| Formula | Method | Segregation energy per point defect [eV] | Grain-boundary energy γGB [J/m^2] | GB expansion eGB [angstrom] |
|---|---|---|---|---|
| Σ11(113) CSL boundary in Cu missing the atom with the most free volume and with S in place of the atom with the least (base cell ×2) | PET-MAD (a learned potential) | -0.327 | 0.749 | 1.14 |